Calculated properties

MACE-MPA-0 (machine-learned potential) run on FePd3B4 (space group Cm) finished: shear modulus (Hill average) = 48.91 GPa, Young's modulus (Hill average) = 135.3 GPa, Poisson's ratio (Hill average) = 0.383, longitudinal speed of sound in a polycrystal = 5.521 km/s, transverse speed of sound in a polycrystal = 2.401 km/s, elastic Debye temperature = 371.9 K
rSCAN run on FeCoPtNi (space group Pmmm) finished: calculated band gap = 0.0 eV